Calculated properties

formula; space group; case; functional; remark; result
Heusler NbCo2Al; -; Bi_Co center, site fraction 1/16; vdW-DF2; -; "electronic density of states near the Fermi level (within about 0.4 eV) 0.704 states/eV per atom; spin polarization near the Fermi level -19.30 %; M_tot per cell 14.04 Bohr magnetons; maximum site-projected spin moment 1.010 Bohr magnetons"
TiRh2; -; film, in (010) orientation,, t ≈ 12 Å, outermost Ti atoms replaced with Ta; GGA-PBEsol; -; work function φ 4.97 eV
Ag4Sn; I4/m, No. 87; (1 0 1)-oriented surface, slab thickness = 7.1 Å; HSE; -; work function φ 4.35 eV
Cd2SnSeS3; P1; -; SOGGA11-X; -; calculated E_gap 3.85 eV
Ru3PtPd2Si3; Pm, No. 6; -; HSE; -; electronic density of states near the Fermi level (within about 0.4 eV) 0.448 states/eV per atom
Y2Hf3Zn2; R3m, No. 160; Al_Zn center (next to 4 Hf, 4 Y and 3 Zn), site fraction 1/8; optB88-vdW; -; electronic density of states near the Fermi level (within about 0.4 eV) 0.740 states/eV per atom
SrPb3Ti4O12; Amm2, No. 38; Ga_Pb center (site 1 of 3), site fraction 1/6; DSH; -; "calculated HOMO-LUMO energy gap ΔEHL 2.092 eV; M_tot per cell 1 Bohr magnetons; maximum site-projected spin moment 0.226 Bohr magnetons"
CaMg8Pd4; C2/m, No. 12; Ag_Pd center, site fraction 1/8; r²SCAN+D3(BJ)-ATM; -; electronic density of states near the Fermi level (within about 0.4 eV) 0.409 states/eV per atom
Co5Al6; Immm, No. 71; -; GGA-PBEsol; -; electronic density of states near the Fermi level (within about 0.4 eV) 0.462 states/eV per atom
chalcopyrite silver selenogallate; I-42d, No. 122; Te_Ga center, with 10% tellurium; GGA-PBEsol; -; "M_tot per cell 1 Bohr magnetons; maximum site-projected spin moment 0.242 Bohr magnetons"
MgInBi; Pnma; (001) surface, 12.8 Å film; GGA-PBEsol; -; surface energy 0.64 J/m2
RuAl2; Fddd, No. 70; Mn_Ru center, site fraction 1/16; HSE; -; ΔE_sub 4.14 eV
Mg2Y3Sc; P4/mmm, No. 123; -; MACE-MPA-0 (machine-learned potential); -; "c44 40.19 GPa; ν_VRH 0.270; longitudinal wave speed cL in a polycrystal 4.514 km/s; speed of sound (shear waves, polycrystal) 2.534 km/s; elastic Debye temperature θD 276.2 K"
KAuSe; Cmcm; (010) surface, 4.1 Å film; optPBE-vdW; doubtful: it includes the strain energy of another functional's geometry; surface energy 0.30 J/m2
ordered YAs0.75Sb0.25; Cmmm, No. 65; Ge_Sb center, site fraction 1/4; r²SCAN+SOC; doubtful: it includes the strain energy of another functional's geometry; ΔE_sub 1.13 eV
GeS2 (germanium disulphide); I-42d, No. 122; Cd_Ge center, site fraction 1/10; optB86b-vdW; doubtful: it includes the strain energy of another functional's geometry; ΔE_sub 2.12 eV
Zr2Nb2CN; P4mm, No. 99; -; rev-vdW-DF2; -; electronic density of states near the Fermi level (within about 0.4 eV) 0.741 states/eV per atom
CaCo2Sn2; I4/mmm, No. 139; -; GGA-PBEsol; -; compression modulus 87 GPa
BaSr3Au2O; Immm, No. 71; -; r²SCAN; -; average distance from Sr to its 2 nearest neighbors 2.826 Å
Zr3GeO8; I-42m; La substituting for Zr (4-fold site), 1 in 6; GGA-PBEsol; -; "M_tot per cell 0.978 Bohr magnetons; maximum site-projected spin moment 0.100 Bohr magnetons"
V2MoCr; Fm-3m, No. 225; Mn_Mo center, site fraction 1/8; r²SCAN; -; "lattice constant a 5.939 Å; mean dopant-site bond length (CN = 8) 2.519 Å; change in cell volume per atom -1.222 %"
Cr12Co3Ru; Fm-3; -; r²SCAN; -; "crystallographic density Dx 8.254 g cm⁻³; mean NN distance 2.268 Å; lattice constant a 8.986 Å; average distance from Ru to its 12 nearest neighbors 2.557 Å; average distance from Co to its 12 nearest neighbors 2.497 Å"
Bi5SbSe2Te7; P1, No. 1; Bi_Te^0 center (site 6 of 7), 30-atom simulation cell, with respect to the elemental phases; r²SCAN+D3(BJ); -; defect formation energy 1.38 eV
CdBiS2Cl; C2/m, No. 12; -; PET-OMAD-S (machine-learned potential); -; compression modulus 43 GPa
CoCl3 (cobaltic chloride); -; free-standing 2D crystal; GGA-PBEsol; -; IP 6.41 eV
CsAuTe2Se; C2/c, No. 15; (0 1 0)-oriented surface, slab thickness = 13.2 Å; EV93; -; calculated E_gap 1.08 eV
C11b Ti2Pd; -; W_Ti center, site fraction 1/18; GGA-PBEsol; doubtful; ΔE_sub 1.25 eV
A15 Nb3Ga; -; -; r²SCAN; -; electronic density of states near the Fermi level (within about 0.4 eV) 1.184 states/eV per atom
ZrPd2Cu; Pmmn, No. 59; -; HISS+SOC; -; electronic density of states near the Fermi level (within about 0.2 eV) 0.307 states/eV per atom
NiPtO3; R-3, No. 148; (11-20)-oriented surface, slab thickness = 7.7 Å; AM05; "not the ground state; doubtful: it includes the strain energy of another functional's geometry"; surface energy 1.40 J/m2
CaSi2; I41/amd; La substituting for Ca, 1 in 10; r²SCAN; -; "lattice constant a 4.291 Å; unit-cell parameter c 13.47 Å; mean dopant-site bond length (CN = 12) 3.212 Å; change in cell volume per atom 0.997 %"
Y4InSnC2; P-6m2; Pb substituting for In, 1 in 4; MACE-MPA-0 (machine-learned potential); -; ΔE_sub -0.53 eV